DFT results

Q: What does r²SCAN+rVV10 with HSE06 band edges give for fcc Ni(110)/rhombohedral GaF$_3$(10-14) (remark: this method failed a lab check: a barrier's change between two metals on one substrate)?
A: The electron barrier is 2.08 eV and the hole barrier is 5.69 eV.

Q: What does r²SCAN with HSE06 band edges give for V2B3 on N-terminated diamond(111) (remark: this method failed its lab check)?
A: The electron barrier is 3.37 eV and the hole barrier is 1.93 eV.

Task: estimate the r²SCAN with HSE06 band edges result for the Hf$_2$Au/AlAs(001) contact (remark: this method failed its lab check).
Answer: electron barrier 0.73 eV and hole barrier 1.26 eV

Task: estimate the r²SCAN+rVV10 with HSE06 band edges result for bcc W(110)/β-Lu$_2$Si$_2$O$_7$(110) (remark: this method failed a lab check: a barrier's change between two metals on one substrate).
Answer: electron barrier 1.87 eV and hole barrier 4.86 eV

Q: What does r²SCAN with HSE06 band edges give for the Cu/AlSb(001) contact (remark: this method failed a lab check: a barrier's change between two contacts on one III–V crystal; this method failed a lab check: a barrier's change between two nitrides or other such compounds on Si or Ge)?
A: The electron barrier is 0.92 eV and the hole barrier is 0.65 eV.
Experiment gives Cu on AlSb a Schottky barrier for holes of 0.44 eV (p-type).

Q: What does r²SCAN+rVV10 with HSE06 band edges give for cubic PtAl(110)/orthorhombic SrZrO$_3$(001) (remark: this method failed a lab check: a barrier's change between two metals on one substrate)?
A: The electron barrier is 0.92 eV and the hole barrier is 4.39 eV.

Task: estimate the r²SCAN with HSE06 band edges result for ScPt3 on CdTe(110) (remark: this method failed its lab check).
Answer: electron barrier 0.15 eV and hole barrier 1.09 eV

Q: What does r²SCAN+rVV10 with HSE06 band edges give for L10 NbIr(110)/cubic FeSi(100) (remark: this method failed a lab check: a barrier's change between two metals on one substrate)?
A: The electron barrier is 0.79 eV and the hole barrier is 0.66 eV.

Task: estimate the r²SCAN with HSE06 band edges result for the V$_2$AlC/4H-SiC(0001) contact (remark: this method failed its lab check).
Answer: electron barrier 0.51 eV and hole barrier 2.63 eV

Q: What does r²SCAN with HSE06 band edges give for the RhSn/Si(111) contact (remark: this method failed its lab check)?
A: The electron barrier is 0.70 eV and the hole barrier is 0.42 eV.

Task: estimate the hybrid DFT (HSE06) result for Pt in place of Ni at the interface of NiGe(001) on Ge(001) (1.03×10¹⁴ per cm²) (remark: the Fermi level reaches a band edge; an idealized interface; the same calculation in r2SCAN failed its lab check).
Answer: electron barrier 0.72 eV and hole barrier 0.02 eV

Q: What does r²SCAN with HSE06 band edges give for Ca5Si3 on Si(110), with segregated In (remark: this method failed its lab check)?
A: The electron barrier is 0.70 eV and the hole barrier is 0.42 eV.